Simulation summary

compound  space group  method  density of states within about 0.2 eV of the Fermi level [states/eV per atom]  largest spin moment on one atom [μB]  largest orbital moment on one atom, in size [μB]
V3S2Se4  P3m1, trigonal  PBEsol+SOC  0.501  0.798  0.020